Formula; Symmetry; System; Theory; Average volume per atom [Å³/atom]
YGaAl3N5; Imm2; +1% biaxial strain in the (100) plane; SevenNet-l3i5 (machine-learned potential); 12.4